HISS run on near-interface Ge dangling bond with two Si and one Ge back-bonds at SiO2 on strain-relaxed Si0.5Ge0.5(001), 0.6 Å deep in Si0.5Ge0.5, measured from interface 2 (remark: one site in one model; shallow levels aren't counted) finished: charge state with minimum formation energy at the Si0.5Ge0.5 VBM = 0.00 e, stable defect charge state at E_F = E_C of Si0.5Ge0.5 = -1 e